* In2GaAs3 (indium gallium arsenide) in I-4m2, (001) biaxial strain, ε = -3%: DFT (PBEsol) strain perpendicular to the (001) plane 3.053 %
* ordered Sn0.25Ge0.25Si0.5O2 in Pm, (001) biaxial strain, ε = +1%: MACE-MPA-0 (machine-learned potential) E_strained − E_unstrained 2.250 meV per atom, mean in-plane stress (negative in compression) 3.755 GPa